{"compound": "Sc4Al3Ru", "space_group": "Im-3m", "method": "r2SCAN meta-GGA", "remark": "doubtful", "N(E) within ~0.4 eV of EF [states/eV per atom]": 0.415}
{"compound": "TaN", "space_group": "P-6m2", "system": "(11-20) surface, 7.3 Å film", "method": "DFT-LDA", "work function φ [eV]": 4.64, "expt.": "TaN (phase not stated): work function = 4.3 eV (film, approximate, gate metal)"}
{"compound": "In2TeSe", "space_group": "P6_3mc", "method": "r2SCAN+D3(BJ)", "ΔEf [eV per atom]": -0.54}
{"compound": "WTiO4", "space_group": "Pmma", "system": "(100) surface, 7.9 Å film", "method": "DFT-LDA", "work function φ [eV]": 4.90}
{"compound": "GaAlN2", "space_group": "P-4m2", "system": "(100) surface plane, 14.1 Å thick layer", "method": "DFT-LDA", "ionization potential [eV]": 5.93}
{"compound": "Pd4Se", "space_group": "P-42_1c", "system": "(001) surface plane, 8.5 Å thick layer", "method": "DFT (PBE)", "N(E) within ~0.2 eV of EF [states/eV per atom]": 0.716}
{"compound": "PdPTe", "space_group": "Cm", "system": "(010) surface plane, 3.6 Å thick layer", "method": "DFT (PBEsol)", "remark": "doubtful: it includes the strain energy of another functional's geometry", "E_surf [J/m2]": 0.55}
{"compound": "SnSi3", "space_group": "C2/m", "system": "(100) surface, 13.2 Å film, hydrogen-capped", "method": "rev-vdW-DF2", "calculated bandgap energy [eV]": 0.88}
{"compound": "MgSnSe2", "space_group": "P4/mmm", "method": "revTPSS", "remark": "doubtful: the cell and its end members may not have kept one structure", "alloy formation enthalpy from the Fm-3m parent compounds SnSe and MgSe [meV per atom]": 82.88}
{"compound": "AgCuI2", "space_group": "P3m1", "system": "(11-20) surface plane, 8.6 Å thick layer", "method": "DFT (PBEsol)", "EA [eV]": 3.47}
{"compound": "PdNiGe", "space_group": "P4/nmm", "system": "(100) surface, 7.3 Å film", "method": "DFT (PBE)", "work function φ [eV]": 4.58}
{"compound": "SrAgSeF", "space_group": "P4/nmm", "system": "(100) surface plane, 10.5 Å thick layer", "method": "PET-OMAD-S+D3(BJ) (machine-learned potential)", "E_surf [J/m2]": 1.11}
{"compound": "ZrMoS4", "space_group": "P-6m2", "system": "point defect W_Mo, 1 in every 4 substituted", "method": "DFT (PBEsol)", "remark": "doubtful: it includes the strain energy of another functional's geometry", "substitutional energy [eV]": 0.13}
{"compound": "sinoite (Si2N2O)", "system": "(010) surface plane, 11.0 Å thick layer", "method": "DFT (PBE)", "remark": "doubtful: it includes the strain energy of another functional's geometry", "E_surf [J/m2]": 2.03}
{"compound": "PdCoO2 delafossite", "system": "(11-20) surface plane, 5.6 Å thick layer", "method": "PET-MAD-S 1.6 (machine-learned potential)", "E_surf [J/m2]": 1.98}
{"compound": "InAlN2", "space_group": "P3m1", "system": "(11-20) surface plane, 6.6 Å thick layer", "method": "DFT (PBE)", "EA [eV]": 4.23}
{"compound": "Pb2ZrTiO6", "space_group": "Pmm2", "system": "point defect v_O^{0} (next to 1 Zr), 30-atom host supercell", "method": "r2SCAN meta-GGA", "calculated largest eigenvalue gap in the neighborhood of the Fermi level [eV]": 1.858, "calculated electronic gap between occupied and empty levels [eV]": 0.718}
{"compound": "In3GaAs4", "space_group": "Amm2", "method": "DFT (PBEsol)", "K0 [GPa]": 58}
{"compound": "HfZrCN", "space_group": "P4/mmm", "system": "(110) surface plane, 9.2 Å thick layer", "method": "PET-MAD-S 1.6 (machine-learned potential)", "E_surf [J/m2]": 1.61}
{"compound": "TaSnS2", "space_group": "P63/mmc", "system": "neutral Ta interstitial, 32-atom cell, from the pure elements", "method": "r2SCAN meta-GGA", "remark": "doubtful: it includes the strain energy of another functional's geometry", "ΔEf [eV]": 1.24}
{"compound": "TiSiC2", "space_group": "P6_3mc", "system": "(11-20) surface plane, 6.5 Å thick layer", "method": "DFT (PBE)", "E_surf [J/m2]": 1.94}
{"compound": "HfPtS4", "space_group": "P2/m", "system": "nanosheet, 3 layers thick", "method": "optB88-vdW", "remark": "doubtful: the cells may differ in a second way, such as a distortion that only some of them made, so their differences needn't come from the stated change", "electron effective mass m* [m_0]": 0.41}
{"compound": "GaIn3O6", "space_group": "Cm", "method": "PBE0@PBE", "calculated bandgap energy [eV]": 3.27}
{"compound": "CdMnTe2", "space_group": "P-3m1", "system": "(11-20) surface plane, 8.1 Å thick layer", "method": "DFT (PBEsol)", "work function φ [eV]": 4.79}